Relaxed structures from a DFT study of a neutral Te atom on As's site in clean GaAs(111)A-2×2

They can include metastable forms and reference structures, such as a clean host or a free molecule. Learned potentials proposed many of the starting structures, and made any amorphous part.

A slab (As59Ga57H9Te), relaxed in r2SCAN+rVV10 with the first 33 atoms held:
126
Lattice="13.834 0 0 6.917 11.9806 0 0 0 27.5" pbc="T T F"
H 11.528 0 6
H 1.153 1.997 6
H 8.07 1.997 6
H 4.611 3.994 6
H 8.07 5.99 6
H 14.987 5.99 6
H 11.528 7.987 6
H 8.07 9.984 6
H 14.987 9.984 6
As 4.611 0 7.53
As 11.528 0 7.53
As 1.153 1.997 7.53
As 8.07 1.997 7.53
As 4.611 3.994 7.53
As 11.528 3.994 7.53
As 8.07 5.99 7.53
As 14.987 5.99 7.53
As 4.611 7.987 7.53
As 11.528 7.987 7.53
As 8.07 9.984 7.53
As 14.987 9.984 7.53
Ga 0 0 8.345
Ga 6.917 0 8.345
Ga 3.458 1.997 8.345
Ga 10.375 1.997 8.345
Ga 6.917 3.994 8.345
Ga 13.834 3.994 8.345
Ga 3.459 5.99 8.345
Ga 10.376 5.99 8.345
Ga 6.917 7.987 8.345
Ga 13.834 7.987 8.345
Ga 10.376 9.984 8.345
Ga 17.293 9.984 8.345
As 0 0.001 10.774
As 6.966 0 10.792
As 3.434 2.041 10.792
As 10.35 1.954 10.792
As 6.916 3.995 10.776
As 13.885 3.993 10.791
As 3.435 5.947 10.792
As 10.35 6.034 10.792
As 6.966 7.986 10.792
As 13.833 7.988 10.774
As 10.35 9.94 10.791
As 17.266 10.029 10.791
Ga 2.329 -0.001 11.569
Ga 5.754 1.978 11.573
Ga 12.67 2.017 11.573
Ga 9.244 3.993 11.573
Ga 5.753 6.009 11.576
Ga 12.67 5.97 11.569
Ga 16.163 7.987 11.569
Ga 5.753 9.964 11.568
Ga 12.67 10.003 11.572
Ga 9.222 0.002 11.699
Ga 2.306 3.994 11.699
Ga 9.222 7.987 11.699
As 2.306 0.001 14.025
As 5.763 1.997 14.032
As 12.68 2 14.03
As 9.223 3.995 14.032
As 5.763 5.992 14.037
As 12.68 5.99 14.025
As 16.14 7.989 14.025
As 12.679 9.987 14.029
As 19.596 9.983 14.024
As 9.222 0.001 14.113
As 16.137 3.995 14.113
As 9.223 7.99 14.114
Ga 4.608 0.002 14.867
Ga 11.541 -0.001 14.861
Ga 1.147 1.985 14.864
Ga 8.064 2.007 14.867
Ga 4.619 3.992 14.867
Ga 11.528 3.997 14.867
Ga 8.067 5.983 14.868
Ga 14.979 6.004 14.862
Ga 11.542 7.986 14.863
Ga 18.443 7.991 14.866
Ga 8.061 9.997 14.862
Ga 14.981 9.973 14.862
As 1.158 1.995 17.305
As 8.078 1.984 17.32
As 4.586 3.987 17.317
As 11.533 3.997 17.324
As 8.09 6.008 17.319
As 14.98 5.996 17.305
As 11.528 7.982 17.303
As 18.438 7.999 17.323
As 8.069 9.991 17.305
As 14.996 9.979 17.302
As 11.521 11.977 17.324
As 18.446 11.97 17.3
Ga 6.917 3.994 17.997
Ga 13.836 7.985 18.103
Ga 6.919 11.978 18.103
Ga 3.449 1.983 18.188
Ga 10.389 1.984 18.158
Ga 13.85 3.993 18.161
Ga 10.394 5.994 18.191
Ga 17.277 5.998 18.157
Ga 6.917 8.003 18.157
Ga 10.367 9.968 18.162
Ga 17.287 9.994 18.188
Ga 13.836 11.964 18.156
As 13.827 0.009 20.596
Ga 9.643 4.011 20.633
As 14.12 4.003 20.648
As 13.827 7.996 20.595
Ga 16.28 8.03 20.646
As 10.218 9.736 20.648
Ga 9.363 11.969 20.648
Ga 5.534 1.635 20.673
As 10.267 1.727 20.654
Ga 12.62 2.145 20.708
As 3.251 2.242 20.688
Te 6.905 4.006 20.725
As 17.087 5.773 20.655
Ga 12.618 5.861 20.674
As 10.266 6.293 20.69
Ga 5.532 6.38 20.734
As 7.2 8.05 20.657
Ga 19.489 9.882 20.668
Ga 12.574 10.105 20.706
As 17.133 10.26 20.674
As 14.116 11.936 20.654

A slab (As59Ga57H9Te, net moment 1 μB), relaxed in r2SCAN+rVV10 with the first 33 atoms held:
126
Lattice="13.834 0 0 6.917 11.9806 0 0 0 27.5" pbc="T T F"
H 11.528 0 6
H 1.153 1.997 6
H 8.07 1.997 6
H 4.611 3.994 6
H 8.07 5.99 6
H 14.987 5.99 6
H 11.528 7.987 6
H 8.07 9.984 6
H 14.987 9.984 6
As 4.611 0 7.53
As 11.528 0 7.53
As 1.153 1.997 7.53
As 8.07 1.997 7.53
As 4.611 3.994 7.53
As 11.528 3.994 7.53
As 8.07 5.99 7.53
As 14.987 5.99 7.53
As 4.611 7.987 7.53
As 11.528 7.987 7.53
As 8.07 9.984 7.53
As 14.987 9.984 7.53
Ga 0 0 8.345
Ga 6.917 0 8.345
Ga 3.458 1.997 8.345
Ga 10.375 1.997 8.345
Ga 6.917 3.994 8.345
Ga 13.834 3.994 8.345
Ga 3.459 5.99 8.345
Ga 10.376 5.99 8.345
Ga 6.917 7.987 8.345
Ga 13.834 7.987 8.345
Ga 10.376 9.984 8.345
Ga 17.293 9.984 8.345
As 0 0 10.773
As 6.966 0.002 10.793
As 3.435 2.041 10.791
As 10.35 1.955 10.793
As 6.916 3.994 10.775
As 13.886 3.994 10.792
As 3.435 5.947 10.793
As 10.349 6.033 10.791
As 6.966 7.986 10.793
As 13.834 7.987 10.773
As 10.349 9.939 10.792
As 17.267 10.027 10.79
Ga 2.329 0.001 11.567
Ga 5.753 1.98 11.576
Ga 12.671 2.016 11.57
Ga 9.243 3.995 11.576
Ga 5.754 6.009 11.577
Ga 12.669 5.97 11.567
Ga 16.163 7.987 11.571
Ga 5.753 9.964 11.571
Ga 12.67 10.003 11.57
Ga 9.223 0 11.697
Ga 2.308 3.994 11.701
Ga 9.221 7.985 11.701
As 2.308 0 14.021
As 5.762 2.001 14.035
As 12.682 1.997 14.025
As 9.22 3.997 14.035
As 5.764 5.991 14.037
As 12.679 5.988 14.021
As 16.143 7.985 14.026
As 5.764 9.979 14.026
As 12.68 9.983 14.026
As 16.14 3.997 14.116
As 9.22 7.988 14.116
As 16.141 11.978 14.111
Ga 4.612 -0.001 14.859
Ga 1.151 1.985 14.858
Ga 8.066 2.004 14.863
Ga 4.62 3.997 14.881
Ga 11.529 3.993 14.859
Ga 8.062 5.984 14.88
Ga 14.976 6.003 14.866
Ga 4.612 7.987 14.875
Ga 11.539 7.983 14.858
Ga 8.064 9.999 14.866
Ga 14.982 9.969 14.858
Ga 18.461 11.977 14.858
As 1.154 1.996 17.3
As 8.079 1.981 17.311
As 4.59 4.01 17.332
As 11.537 3.993 17.313
As 8.066 6.017 17.332
As 15.008 5.988 17.301
As 11.529 7.986 17.3
As 18.444 7.99 17.325
As 8.061 9.964 17.301
As 14.992 9.975 17.299
As 11.525 11.973 17.313
As 18.45 11.972 17.299
Ga 6.915 3.996 18.029
Ga 13.838 7.973 18.093
Ga 6.927 11.97 18.093
Ga 3.453 1.997 18.162
Ga 10.389 1.982 18.154
Ga 13.857 4.001 18.157
Ga 10.379 5.995 18.162
Ga 17.301 6.015 18.24
Ga 6.891 7.992 18.24
Ga 10.357 9.968 18.157
Ga 17.289 9.99 18.174
Ga 13.84 11.961 18.154
As 14.148 3.99 20.644
As 13.837 7.987 20.591
As 10.22 9.71 20.643
As 14.14 11.909 20.65
As 6.915 11.977 20.59
Ga 5.59 1.632 20.73
As 10.282 1.696 20.65
Ga 12.636 2.14 20.691
As 3.291 2.211 20.662
Te 6.91 4.006 20.739
Ga 9.624 3.963 20.73
Ga 12.638 5.841 20.699
As 17.119 5.764 20.684
As 10.275 6.242 20.663
As 7.198 8.021 20.685
Ga 16.309 7.986 20.713
Ga 5.681 9.835 20.713
Ga 12.578 10.094 20.69
As 17.152 10.229 20.655
Ga 9.373 11.944 20.699
Ga 5.535 6.384 21.438

A slab (As59Ga57H9Te), relaxed in r2SCAN+rVV10 with the first 33 atoms held:
126
Lattice="13.834 0 0 6.917 11.9806 0 0 0 27.5" pbc="T T F"
H 11.528 0 6
H 1.153 1.997 6
H 8.07 1.997 6
H 4.611 3.994 6
H 8.07 5.99 6
H 14.987 5.99 6
H 11.528 7.987 6
H 8.07 9.984 6
H 14.987 9.984 6
As 4.611 0 7.53
As 11.528 0 7.53
As 1.153 1.997 7.53
As 8.07 1.997 7.53
As 4.611 3.994 7.53
As 11.528 3.994 7.53
As 8.07 5.99 7.53
As 14.987 5.99 7.53
As 4.611 7.987 7.53
As 11.528 7.987 7.53
As 8.07 9.984 7.53
As 14.987 9.984 7.53
Ga 0 0 8.345
Ga 6.917 0 8.345
Ga 3.458 1.997 8.345
Ga 10.375 1.997 8.345
Ga 6.917 3.994 8.345
Ga 13.834 3.994 8.345
Ga 3.459 5.99 8.345
Ga 10.376 5.99 8.345
Ga 6.917 7.987 8.345
Ga 13.834 7.987 8.345
Ga 10.376 9.984 8.345
Ga 17.293 9.984 8.345
As 6.968 0 10.791
As 13.833 0.002 10.775
As 3.433 2.041 10.791
As 10.351 1.954 10.793
As 6.918 3.995 10.775
As 13.884 3.993 10.791
As 3.434 5.947 10.791
As 10.35 6.034 10.792
As 6.967 7.986 10.79
As 13.833 7.987 10.775
As 10.351 9.94 10.791
As 17.267 10.029 10.792
Ga 2.328 0 11.57
Ga 5.754 1.977 11.568
Ga 12.669 2.017 11.577
Ga 9.246 3.993 11.573
Ga 5.753 6.01 11.574
Ga 12.67 5.969 11.57
Ga 16.162 7.987 11.57
Ga 5.754 9.963 11.567
Ga 12.67 10.004 11.572
Ga 9.223 0.001 11.701
Ga 2.305 3.994 11.699
Ga 9.222 7.987 11.699
As 2.307 0.001 14.026
As 5.759 1.997 14.024
As 12.679 2.001 14.038
As 9.224 3.996 14.033
As 5.763 5.993 14.031
As 12.68 5.992 14.027
As 16.141 7.989 14.025
As 5.766 9.979 14.022
As 12.68 9.988 14.028
As 9.222 0.002 14.117
As 16.138 3.995 14.112
As 9.222 7.988 14.113
Ga 4.61 0.002 14.868
Ga 1.149 1.986 14.865
Ga 8.057 2.01 14.86
Ga 4.622 3.994 14.864
Ga 11.528 4.001 14.875
Ga 8.063 5.982 14.869
Ga 14.981 6.003 14.862
Ga 11.541 7.989 14.862
Ga 18.443 7.989 14.868
Ga 8.064 9.996 14.863
Ga 14.98 9.972 14.865
Ga 18.462 11.972 14.856
As 4.607 0.006 17.322
As 1.167 1.994 17.308
As 8.038 2.004 17.311
As 4.603 3.991 17.303
As 11.536 4.028 17.345
As 8.073 5.996 17.312
As 14.987 6 17.303
As 11.528 7.988 17.3
As 18.441 7.989 17.322
As 8.074 9.982 17.306
As 14.99 9.981 17.306
As 18.461 11.941 17.304
Ga 10.373 1.98 17.999
Ga 6.906 4.007 18.112
Ga 13.833 7.984 18.107
Ga 6.939 11.973 18.102
Ga 3.463 2.003 18.188
Ga 13.866 3.995 18.159
Ga 10.364 6.022 18.199
Ga 17.286 5.983 18.163
Ga 6.921 7.992 18.165
Ga 10.375 9.976 18.161
Ga 17.279 9.97 18.191
Ga 13.836 11.968 18.167
As 6.84 4.007 20.607
As 14.175 4.064 20.649
Ga 9.261 4.19 20.606
As 17.134 5.752 20.649
As 13.835 7.993 20.596
As 10.24 9.734 20.648
As 6.966 11.917 20.599
Ga 2.529 0.002 20.652
Ga 5.646 1.827 20.682
Te 10.257 1.78 20.743
As 3.299 2.262 20.678
Ga 12.591 5.863 20.668
Ga 5.644 6.173 20.712
As 10.249 6.344 20.692
As 7.199 7.985 20.654
Ga 16.301 7.989 20.652
Ga 19.486 9.803 20.679
Ga 12.593 10.121 20.711
As 17.138 10.227 20.68
As 14.096 11.978 20.654
Ga 12.836 2.115 20.75

A slab (As59Ga57H9Te), relaxed in r2SCAN+rVV10 with the first 33 atoms held:
126
Lattice="13.834 0 0 6.917 11.9806 0 0 0 27.5" pbc="T T F"
H 11.528 0 6
H 1.153 1.997 6
H 8.07 1.997 6
H 4.611 3.994 6
H 8.07 5.99 6
H 14.987 5.99 6
H 11.528 7.987 6
H 8.07 9.984 6
H 14.987 9.984 6
As 4.611 0 7.53
As 11.528 0 7.53
As 1.153 1.997 7.53
As 8.07 1.997 7.53
As 4.611 3.994 7.53
As 11.528 3.994 7.53
As 8.07 5.99 7.53
As 14.987 5.99 7.53
As 4.611 7.987 7.53
As 11.528 7.987 7.53
As 8.07 9.984 7.53
As 14.987 9.984 7.53
Ga 0 0 8.345
Ga 6.917 0 8.345
Ga 3.458 1.997 8.345
Ga 10.375 1.997 8.345
Ga 6.917 3.994 8.345
Ga 13.834 3.994 8.345
Ga 3.459 5.99 8.345
Ga 10.376 5.99 8.345
Ga 6.917 7.987 8.345
Ga 13.834 7.987 8.345
Ga 10.376 9.984 8.345
Ga 17.293 9.984 8.345
As 0 -0.001 10.776
As 3.42 2.044 10.788
As 10.354 1.954 10.793
As 6.916 3.995 10.775
As 13.884 3.995 10.794
As 3.433 5.947 10.793
As 10.354 6.047 10.788
As 6.967 7.987 10.793
As 13.835 7.987 10.776
As 10.35 9.941 10.794
As 17.271 10.022 10.788
As 13.882 11.978 10.793
Ga 2.328 -0.001 11.578
Ga 5.738 1.977 11.552
Ga 12.674 2.015 11.575
Ga 9.253 4.006 11.552
Ga 5.752 6.011 11.574
Ga 12.671 5.971 11.578
Ga 16.162 7.985 11.577
Ga 5.754 9.964 11.577
Ga 12.669 9.999 11.575
Ga 16.137 3.998 11.708
Ga 9.22 7.992 11.708
Ga 16.144 11.973 11.685
As 2.306 0.002 14.036
As 5.724 1.997 14.01
As 12.691 1.999 14.034
As 9.243 4.028 14.01
As 5.758 6.001 14.034
As 12.68 5.991 14.036
As 16.141 7.988 14.034
As 5.764 9.983 14.034
As 12.674 9.976 14.034
As 16.137 3.999 14.124
As 9.22 7.992 14.124
As 16.154 11.956 14.102
Ga 8.061 2.013 14.659
Ga 11.556 0.006 14.875
Ga 1.156 1.987 14.889
Ga 4.621 4.01 14.878
Ga 11.544 3.989 14.881
Ga 8.051 5.99 14.878
Ga 14.978 6.007 14.886
Ga 11.536 7.979 14.889
Ga 18.441 7.996 14.889
Ga 8.061 10 14.885
Ga 14.968 9.963 14.875
Ga 11.525 11.965 14.881
As 1.164 2 17.328
Te 8.058 2.016 17.323
As 4.565 3.999 17.322
As 11.56 4.019 17.338
As 8.087 6.034 17.321
As 14.979 6.003 17.327
As 4.612 7.987 17.341
As 11.52 7.979 17.328
As 15.005 9.945 17.317
As 8.062 9.997 17.327
As 18.47 11.945 17.318
As 11.491 11.966 17.338
Ga 0.02 0.003 18.147
Ga 13.821 7.972 18.147
Ga 3.453 1.995 18.224
Ga 13.87 4.001 18.204
Ga 6.807 4.184 18.22
Ga 10.379 5.994 18.223
Ga 17.269 6.002 18.2
Ga 6.918 8.014 18.201
Ga 10.352 9.956 18.203
Ga 17.296 9.976 18.219
Ga 10.577 1.986 18.266
Ga 13.742 11.8 18.268
As 13.833 0.011 20.636
As 13.828 7.995 20.636
Ga 2.476 0.004 20.703
As 10.251 1.766 20.705
Ga 5.662 1.856 20.69
As 3.305 2.251 20.698
As 6.905 4.016 20.676
Ga 9.399 4.013 20.694
As 14.133 4.015 20.684
Ga 12.594 5.847 20.7
As 17.138 5.756 20.679
As 10.234 6.251 20.698
As 7.2 8.006 20.68
Ga 16.307 8 20.702
As 10.211 9.737 20.683
Ga 19.505 9.847 20.699
As 17.144 10.244 20.691
As 14.098 11.975 20.706
Ga 12.622 2.163 20.782
Ga 5.658 6.179 20.773
Ga 12.571 10.12 20.782

A slab (As59Ga57H9Te, net moment 1 μB), relaxed in r2SCAN+rVV10 with the first 33 atoms held:
126
Lattice="13.834 0 0 6.917 11.9806 0 0 0 27.5" pbc="T T F"
H 11.528 0 6
H 1.153 1.997 6
H 8.07 1.997 6
H 4.611 3.994 6
H 8.07 5.99 6
H 14.987 5.99 6
H 11.528 7.987 6
H 8.07 9.984 6
H 14.987 9.984 6
As 4.611 0 7.53
As 11.528 0 7.53
As 1.153 1.997 7.53
As 8.07 1.997 7.53
As 4.611 3.994 7.53
As 11.528 3.994 7.53
As 8.07 5.99 7.53
As 14.987 5.99 7.53
As 4.611 7.987 7.53
As 11.528 7.987 7.53
As 8.07 9.984 7.53
As 14.987 9.984 7.53
Ga 0 0 8.345
Ga 6.917 0 8.345
Ga 3.458 1.997 8.345
Ga 10.375 1.997 8.345
Ga 6.917 3.994 8.345
Ga 13.834 3.994 8.345
Ga 3.459 5.99 8.345
Ga 10.376 5.99 8.345
Ga 6.917 7.987 8.345
Ga 13.834 7.987 8.345
Ga 10.376 9.984 8.345
Ga 17.293 9.984 8.345
As -0.001 0 10.776
As 6.965 -0.001 10.793
As 3.422 2.042 10.788
As 10.352 1.954 10.793
As 6.916 3.996 10.775
As 13.885 3.996 10.794
As 3.432 5.947 10.794
As 10.355 6.045 10.788
As 6.968 7.988 10.794
As 13.834 7.988 10.776
As 10.348 9.941 10.794
As 17.272 10.02 10.788
Ga 2.327 -0.001 11.578
Ga 5.74 1.977 11.553
Ga 12.673 2.017 11.574
Ga 9.251 4.005 11.553
Ga 5.751 6.013 11.574
Ga 12.672 5.972 11.578
Ga 16.161 7.985 11.577
Ga 5.755 9.965 11.577
Ga 12.668 10.001 11.574
Ga 16.138 3.996 11.709
Ga 9.221 7.989 11.709
Ga 16.145 11.971 11.685
As 2.306 0 14.036
As 5.726 1.996 14.011
As 12.691 1.999 14.033
As 9.242 4.026 14.011
As 5.758 6.001 14.033
As 12.681 5.991 14.036
As 16.14 7.987 14.034
As 5.764 9.983 14.034
As 12.674 9.976 14.033
As 16.139 3.995 14.124
As 9.221 7.989 14.124
As 16.155 11.954 14.102
Ga 8.062 2.01 14.663
Ga 11.557 0.006 14.876
Ga 1.155 1.985 14.889
Ga 4.623 4.01 14.88
Ga 11.544 3.988 14.879
Ga 8.05 5.988 14.88
Ga 14.98 6.003 14.882
Ga 11.537 7.98 14.889
Ga 18.441 7.995 14.889
Ga 8.062 9.996 14.882
Ga 14.967 9.962 14.876
Ga 11.525 11.964 14.879
As 1.154 1.999 17.329
Te 8.065 2.005 17.324
As 4.57 4.005 17.324
As 11.558 4.025 17.336
As 8.08 6.032 17.324
As 14.985 5.995 17.322
As 11.526 7.987 17.329
As 18.443 7.99 17.34
As 14.997 9.947 17.32
As 8.066 9.988 17.322
As 11.486 11.97 17.336
As 18.472 11.953 17.32
Ga 13.825 7.968 18.147
Ga 6.938 11.978 18.147
Ga 3.447 2.002 18.215
Ga 13.867 4 18.204
Ga 6.808 4.183 18.23
Ga 10.377 6.002 18.215
Ga 17.273 6.004 18.203
Ga 6.914 8.012 18.202
Ga 10.353 9.959 18.204
Ga 17.293 9.983 18.212
Ga 10.588 1.992 18.273
Ga 13.731 11.794 18.273
As 0.002 0.002 20.637
As 13.831 7.986 20.637
Ga 5.666 1.847 20.72
As 10.251 1.76 20.708
As 3.309 2.244 20.691
Ga 12.623 2.153 20.741
As 6.909 4.008 20.686
Ga 9.401 4.004 20.72
As 14.132 4.008 20.683
Ga 12.597 5.838 20.721
As 17.14 5.752 20.677
Ga 5.661 6.169 20.733
As 10.236 6.243 20.691
As 7.2 8 20.678
Ga 16.31 7.993 20.721
As 10.214 9.733 20.683
Ga 19.508 9.839 20.72
Ga 12.575 10.112 20.74
As 17.146 10.237 20.686
Ga 9.396 11.978 20.721
As 14.101 11.97 20.708

A slab (As59Ga57H9Te), relaxed in r2SCAN+rVV10 with the first 33 atoms held:
126
Lattice="13.834 0 0 6.917 11.9806 0 0 0 27.5" pbc="T T F"
H 11.528 0 6
H 1.153 1.997 6
H 8.07 1.997 6
H 4.611 3.994 6
H 8.07 5.99 6
H 14.987 5.99 6
H 11.528 7.987 6
H 8.07 9.984 6
H 14.987 9.984 6
As 4.611 0 7.53
As 11.528 0 7.53
As 1.153 1.997 7.53
As 8.07 1.997 7.53
As 4.611 3.994 7.53
As 11.528 3.994 7.53
As 8.07 5.99 7.53
As 14.987 5.99 7.53
As 4.611 7.987 7.53
As 11.528 7.987 7.53
As 8.07 9.984 7.53
As 14.987 9.984 7.53
Ga 0 0 8.345
Ga 6.917 0 8.345
Ga 3.458 1.997 8.345
Ga 10.375 1.997 8.345
Ga 6.917 3.994 8.345
Ga 13.834 3.994 8.345
Ga 3.459 5.99 8.345
Ga 10.376 5.99 8.345
Ga 6.917 7.987 8.345
Ga 13.834 7.987 8.345
Ga 10.376 9.984 8.345
Ga 17.293 9.984 8.345
As 6.966 -0.001 10.793
As 3.433 2.042 10.794
As 10.349 1.951 10.792
As 6.907 3.995 10.772
As 13.886 3.993 10.792
As 3.435 5.948 10.793
As 10.348 6.037 10.793
As 6.966 7.987 10.793
As 13.838 7.996 10.772
As 10.351 9.941 10.793
As 17.266 10.028 10.794
As 6.921 11.974 10.771
Ga 2.33 0.001 11.576
Ga 5.753 1.975 11.578
Ga 12.675 2.007 11.556
Ga 9.234 3.993 11.553
Ga 5.753 6.012 11.581
Ga 12.676 5.981 11.553
Ga 16.164 7.986 11.578
Ga 5.751 9.963 11.576
Ga 12.668 10.004 11.581
Ga 2.308 3.995 11.703
Ga 9.221 7.991 11.703
Ga 16.137 11.979 11.703
As 2.306 0.004 14.033
As 5.764 1.998 14.035
As 12.697 1.97 14.016
As 9.188 3.996 14.012
As 5.764 5.994 14.039
As 12.696 6.022 14.012
As 16.139 7.988 14.035
As 12.678 9.986 14.039
As 19.594 9.986 14.033
As 2.315 3.997 14.119
As 9.216 7.999 14.119
As 16.132 11.974 14.119
Ga 11.526 3.997 14.671
Ga 4.609 0.004 14.88
Ga 1.161 1.995 14.879
Ga 8.062 1.995 14.881
Ga 4.633 3.994 14.887
Ga 8.064 5.997 14.881
Ga 14.992 5.997 14.881
Ga 11.525 7.995 14.882
Ga 18.443 7.991 14.879
Ga 8.056 10.007 14.883
Ga 14.975 9.965 14.887
Ga 18.443 11.972 14.879
As 4.609 0.005 17.329
As 1.191 1.966 17.322
As 8.029 1.992 17.328
As 4.614 3.99 17.325
Te 11.523 4.003 17.348
As 8.039 6.003 17.326
As 15.011 6.023 17.328
As 11.533 8.02 17.326
As 18.442 7.992 17.329
As 8.064 9.993 17.323
As 14.988 9.98 17.324
As 18.452 11.932 17.322
Ga 3.487 1.993 18.214
Ga 6.913 3.993 18.157
Ga 3.478 5.991 18.189
Ga 6.906 8.01 18.188
Ga 13.836 7.99 18.158
Ga 10.361 10.005 18.188
Ga 17.281 9.957 18.214
Ga 6.922 11.972 18.152
Ga 13.824 11.964 18.19
Ga 10.262 1.795 18.282
Ga 14.065 3.991 18.283
Ga 10.261 6.187 18.314
As 13.83 0.008 20.631
As 6.898 4.011 20.637
As 13.83 8.013 20.637
Ga 2.478 0.022 20.693
As 7.192 0.017 20.668
As 10.223 1.772 20.746
Ga 5.664 1.858 20.689
Ga 12.595 2.148 20.742
As 3.307 2.264 20.69
Ga 9.366 4.015 20.695
As 14.106 4.014 20.746
As 17.142 5.761 20.668
Ga 12.591 5.878 20.69
Ga 5.664 6.166 20.731
As 7.192 8.007 20.666
Ga 16.311 8.006 20.693
As 10.222 9.757 20.667
Ga 19.494 9.845 20.689
Ga 12.581 10.159 20.731
As 17.137 10.249 20.69
As 10.223 6.255 20.776

A slab (As59Ga57H9Te), relaxed in r2SCAN+rVV10 with the first 33 atoms held:
126
Lattice="13.834 0 0 6.917 11.9806 0 0 0 27.5" pbc="T T F"
H 11.528 0 6
H 1.153 1.997 6
H 8.07 1.997 6
H 4.611 3.994 6
H 8.07 5.99 6
H 14.987 5.99 6
H 11.528 7.987 6
H 8.07 9.984 6
H 14.987 9.984 6
As 4.611 0 7.53
As 11.528 0 7.53
As 1.153 1.997 7.53
As 8.07 1.997 7.53
As 4.611 3.994 7.53
As 11.528 3.994 7.53
As 8.07 5.99 7.53
As 14.987 5.99 7.53
As 4.611 7.987 7.53
As 11.528 7.987 7.53
As 8.07 9.984 7.53
As 14.987 9.984 7.53
Ga 0 0 8.345
Ga 6.917 0 8.345
Ga 3.458 1.997 8.345
Ga 10.375 1.997 8.345
Ga 6.917 3.994 8.345
Ga 13.834 3.994 8.345
Ga 3.459 5.99 8.345
Ga 10.376 5.99 8.345
Ga 6.917 7.987 8.345
Ga 13.834 7.987 8.345
Ga 10.376 9.984 8.345
Ga 17.293 9.984 8.345
As 0.003 0.001 10.778
As 10.37 1.923 10.788
As 3.432 2.043 10.795
As 6.888 3.995 10.771
As 13.897 3.993 10.793
As 3.435 5.948 10.794
As 10.367 6.068 10.789
As 6.962 7.996 10.793
As 13.837 7.989 10.778
As 10.351 9.941 10.794
As 17.266 10.03 10.795
As 13.879 11.97 10.793
Ga 9.251 3.994 11.38
Ga 2.33 0.001 11.586
Ga 5.75 1.958 11.581
Ga 12.691 2.021 11.585
Ga 5.751 6.028 11.584
Ga 12.69 5.965 11.582
Ga 16.164 7.988 11.586
Ga 12.666 9.993 11.593
Ga 19.582 9.973 11.589
Ga 2.316 3.996 11.719
Ga 9.207 8.002 11.713
Ga 16.124 11.969 11.713
As 2.306 0.004 14.041
As 5.72 1.987 14.04
As 12.713 1.973 14.043
As 5.721 6.007 14.043
As 12.711 6.022 14.04
As 16.14 7.992 14.041
As 12.678 9.985 14.047
As 19.594 9.99 14.043
As 2.308 3.999 14.131
Te 9.227 4 14.056
As 9.231 8.033 14.127
As 16.148 11.945 14.127
Ga 1.175 1.984 14.909
Ga 4.616 3.996 14.918
Ga 15.006 6.012 14.909
Ga 11.545 7.995 14.918
Ga 18.427 8.013 14.909
Ga 8.052 10.026 14.907
Ga 14.971 9.951 14.908
Ga 11.51 11.964 14.91
Ga 18.462 11.977 14.917
Ga 7.951 1.831 14.98
Ga 11.748 3.999 14.983
Ga 7.953 6.168 14.983
As 1.165 1.997 17.343
As 4.601 3.988 17.346
As 14.987 6 17.346
As 11.531 7.988 17.345
As 8.066 9.995 17.343
As 14.994 9.982 17.341
As 18.449 11.966 17.344
As 4.612 0 17.356
As 8.059 1.994 17.386
As 11.548 3.996 17.397
As 8.072 6.003 17.386
As 18.445 7.993 17.355
Ga 0.006 0.003 18.156
Ga 3.461 1.99 18.23
Ga 10.38 1.972 18.204
Ga 6.899 3.994 18.158
Ga 13.873 3.997 18.233
Ga 10.39 6.004 18.233
Ga 17.287 5.989 18.205
Ga 6.918 8.012 18.228
Ga 13.839 7.987 18.156
Ga 10.366 9.98 18.206
Ga 17.29 9.979 18.229
Ga 13.835 11.964 18.229
As 13.826 0.022 20.638
As 6.907 4.014 20.637
As 13.826 8.006 20.638
Ga 2.472 0.019 20.711
As 7.191 0.013 20.701
As 10.226 1.772 20.679
Ga 5.667 1.863 20.71
Ga 12.59 2.171 20.746
As 3.309 2.26 20.702
Ga 9.387 4.016 20.702
As 14.119 4.015 20.708
As 17.141 5.766 20.682
Ga 12.59 5.86 20.711
Ga 5.666 6.168 20.744
As 10.229 6.255 20.703
As 7.189 8.018 20.701
Ga 16.306 8.011 20.712
As 10.218 9.753 20.682
Ga 19.495 9.861 20.715
Ga 12.579 10.151 20.749
As 17.136 10.255 20.701
